Calculated properties

Within r²SCAN+rVV10, KCsGeSe2S in C2/m is found to have a principal EFG component Vzz at the Cs site of 4.94 ×10²¹ V/m², a Cs quadrupolar asymmetry parameter ηQ of 0.59, a magnitude of the Cs quadrupole coupling constant of 0.410 MHz, a frequency of the uppermost Cs NQR line of 0.085 MHz, a principal EFG component Vzz at the K site of 0.68 ×10²¹ V/m² and a K quadrupolar asymmetry parameter ηQ of 0.47. Within r²SCAN, YLaNa2O4 in P2/m is found to have an electron effective mass along the b axis of 0.59 mₑ, a conduction-band effective mass at 10° from the c axis of 0.75 mₑ and an electron effective mass at 10° from the normal to the bc plane of 0.93 mₑ. Zn2AuNi in P4/mmm was studied in r²SCAN, where its CIELAB lightness L* equals 76, its CIELAB a* equals 10, its CIELAB b* equals 9 and its C*ab equals 14. MoZrCa2O6 in P21/c was studied in r²SCAN+U, where its dE_g/dP equals -4.0 meV/GPa, its computed dE_g/d ln V equals 0.69 eV, its computed volume deformation potential of the minimum direct band gap equals 0.41 eV, its d(log moment)/d(log volume) equals 0.19 and its bulk modulus equals 170 GPa. Within r²SCAN+U, Pu3CsF10 in C2/m is found to have a net magnetization of 1.07 μ_B/atom. Within r²SCAN, Ti2Ni9Al in P4/mmm is found to have a reflectance at a wavelength of 450 nm of 64 %, a reflectance at a wavelength of 550 nm of 65 %, a reflectance at a wavelength of 633 nm of 67 % and a reflectance at a wavelength of 650 nm of 68 %. IrSc6P2 in P-62m was studied in r²SCAN, where its distance between the nearest scandium and iridium atoms equals 2.66 Å and its distance between the nearest scandium and phosphorus atoms equals 2.74 Å. ZnRh2Ca2 in C2/c was studied in r²SCAN, where its ε″ (interband, 0.5 eV) equals 51, its ε″ (interband, 0.75 eV) equals 32, its ε″ (interband, 1 eV) equals 27, its ε″ (interband, 1.25 eV) equals 23, its ε″ (interband, 1.5 eV) equals 20 and its ε″ (interband, 2 eV) equals 17. Within HSE, SnZnTl2Cl6 in P1 is found to have a computed min. direct gap of 3.82 eV, a computed band gap with SOC of 3.62 eV and a computed lowest direct energy gap with spin–orbit effects of 3.64 eV. Within r²SCAN+rVV10, EuNaRb2Cl6 in Fm-3m is found to have a saturation magnetisation μ_0M_s of 0.23 T. Cu3Si in Pmmn was studied in r²SCAN, where its plasma energy equals 7.09 eV, its square root of the mean-square Fermi velocity equals 9.44 ×10⁵ m/s, its electrical resistivity times electron MFP equals 9.52 ×10⁻¹⁶ Ω m², its smallest principal plasma frequency equals 6.37 eV, its maximum Drude plasma frequency equals 7.92 eV and its resistivity–mean free path product along the best axis equals 8.17 ×10⁻¹⁶ Ω m². Mo2CrSe2S4 in R3m was studied in r²SCAN+rVV10, where its electron effective mass in the ab plane equals 1.1 mₑ.